DFT results

* Ia-3 phase of In₂O₃ with molybdenum incorporated at 1.56% of its indium sites (4.8×10²⁰ dopants per cm³), periodically repeated neutral dopants, site with 6 O neighbors and point symmetry -3, r2SCAN lattice constants of the pristine host, no SOC: r2SCAN meta-GGA (remark: not checked against measurements; another form is close in energy, and other methods may prefer it; dopant states pin the Fermi level, so the carrier count is an estimate) percentage contribution of molybdenum to the conduction band minimum (CBM) 3.2 %, conduction band edge spin splitting (minority minus majority) 0.028 eV